Computed values

Crystal, Symmetry, Case, Method, Remark, A_iso(¹⁷⁷Hf) [MHz], ¹⁷⁷Hf anisotropic hyperfine parameter b (A∥ = a + 2b) [MHz]
HfSiO4, I41/amd, "F on O's site next to La on Hf's site, charge -1, spin 1/2, about Cs symmetry, nucleus: Hf with 7 O at 2.07 to 2.22 Å and 1 F at 2.37 Å, 3.31 Å from the atom with the most spin", DD-PBE0 on HSE06 geometries, this charge is never the stable one; the isotropic part lacks core polarization, 13.4, 1.17
hafnium(IV) oxide, "Pca2₁, No. 29", "Sc substitutional on Hf, charge 0, spin 1/2, about C1 symmetry, nucleus: Hf with 7 O at 2.03 to 2.25 Å, 2.25 Å from the atom with the most spin", r2SCAN on HSE06 geometries, "a lower, rearranged state exists; the electron may be partly the host's own; the isotropic part lacks core polarization", -14.5, -0.60
monoclinic ZrO2, P21/c, "F on O's site next to Hf on Zr's site, charge 0, spin 1/2, on the O site with 3 Zr at a mean 2.09 Å, about C1 symmetry, nucleus: Hf with 6 O at 2.04 to 2.24 Å and 1 F at 2.12 Å, part of the defect, 4.18 Å from the atom with the most spin", DD-PBE0 on HSE06 geometries, hardly checked against measurements for such a metal; the isotropic part lacks core polarization, -0.57, -0.07
hafnium zirconate, "Pc, No. 7", "defect pair of an Y substitutional on Zr and a C substitutional on O, polar orthorhombic phase, Hf and Zr in alternate (001) planes, charge +2, spin 1/2, on the O site with 2 Hf and 2 Zr at a mean 2.19 Å, about C1 symmetry, nucleus: Hf with 7 O at 2.03 to 2.27 Å, 3.23 Å from the atom with the most spin", DD-PBE0 on HSE06 geometries, the isotropic part lacks core polarization, 30.3, 1.93
wurtzite aluminium nitride, "P6₃mc, No. 186", "defect pair of an Al monovacancy and a Hf substitutional on Al, charge +1, spin 3/2, about Cs symmetry, nucleus: Hf with 4 N at 1.96 to 2.07 Å, part of the defect, 4.47 Å from the atom with the most spin", r2SCAN on HSE06 geometries, the ground state is unsure; the isotropic part lacks core polarization, -2.95, 0.44